Simulation summary

- Ta₄N₅ in I4/m, tetragonal, O bound to the N vacancy, symmetry-distinct N site of lowest energy, 5 O–Ta and 1 O–N contacts: DFT-r2SCAN (remark: not checked against measurements) interstitial O–vacancy binding energy without zero-point correction (positive = attractive) 4.81 eV, vacancy trapping energy of interstitial oxygen with zero-point correction (positive when trapping is favorable) 4.85 eV
- platinum dialuminide (PtAl₂) in Fm3̄m, cubic, O bound to the Pt vacancy, O at a site neighboring 3 Al: DFT-r2SCAN (remark: not checked against measurements; the lowest interstitial has a host atom off its site, which may take a high barrier to reach; in the undisturbed crystal it would dissolve less, bind to vacancies more strongly and perhaps move faster) interstitial O–vacancy binding energy without zero-point correction (positive = attractive) 1.80 eV, vacancy trapping energy of interstitial oxygen with zero-point correction (positive when trapping is favorable) 1.80 eV